Simulation summary

Within RPBE//rev-vdW-DF2, Al(C2H5)2F* on Al-terminated NiAl(100) (remark: the same calculation in rev-vdW-DF2 missed its lab check on binding energies; some starts fell apart, so it may be short-lived) is found to have a harmonic free energy of adsorption at 10 Pa (200 °C) of 0.34 eV, a harmonic free energy of adsorption at 10 Pa (300 °C) of 0.63 eV and a harmonic free energy of adsorption at 10 Pa (400 °C) of 0.92 eV.
Within RPBE//rev-vdW-DF2, AlH3(N(CH3)3) adsorption on Al/Ru-terminated RuAl(110) (remark: the same calculation in rev-vdW-DF2 missed its lab check on binding energies) is found to have a harmonic free energy of adsorption at 10 Pa (200 °C) of -1.45 eV, a harmonic free energy of adsorption at 10 Pa (300 °C) of -1.19 eV and a harmonic free energy of adsorption at 10 Pa (400 °C) of -0.93 eV.
Al(CH3)I2 on Al-terminated D0₂₃-ZrAl3(110) was studied in rev-vdW-DF2 (remark: this method missed its lab check on binding energies; some starts fell apart, so it may be short-lived), where its harmonic free energy of adsorption at 10 Pa (200 °C) equals -0.60 eV, its harmonic free energy of adsorption at 10 Pa (300 °C) equals -0.31 eV and its harmonic free energy of adsorption at 10 Pa (400 °C) equals -0.03 eV.
AlH2(iPr-amd) adsorbed on Al/Cu-terminated θ-CuAl2(101) (iPr-amd: N,N'-diisopropylacetamidinate) was studied in r2SCAN+rVV10//rev-vdW-DF2 (remark: the same calculation in rev-vdW-DF2 missed its lab check on binding energies), where its harmonic free energy of adsorption at 10 Pa (200 °C) equals -0.32 eV, its harmonic free energy of adsorption at 10 Pa (300 °C) equals -0.02 eV and its harmonic free energy of adsorption at 10 Pa (400 °C) equals 0.29 eV.